Computed values

Pca2_1 ZrO₂ (011) slab in vacuum (8 cation layers), polar axis c, at -1.5% biaxial strain, bare, faces named by its polarization as cut by r²SCAN+rVV10 (remark: not checked against measurements; the film left that phase as it relaxed, and what it became depends on the search) => interlayer spacing between cation layers 7 and 8 (numbered from the positively polarized surface) 1.185 Å
Pca2_1 Hf₀.₅Zr₀.₅O₂ (011) slab in vacuum (8 cation layers), polar axis c, Hf and Zr in alternate planes, with 1 H2O taken up on each face per 37 Å² cell by r²SCAN+rVV10 (remark: not checked against measurements; it may have no barrier to the lower form; only metastable) => interlayer spacing between cation layers 7 and 8 (numbered from the positively polarized surface) 1.579 Å
Pca2_1 HfO₂ (101) slab in vacuum (8 cation layers), polar axis c, with 1 × (O²⁻ added on the positive face and O²⁻ taken off on the negative face) per 36 Å² cell by r²SCAN+rVV10 (remark: not checked against measurements) => interlayer spacing between cation layers 7 and 8 (numbered from the positively polarized surface) 1.698 Å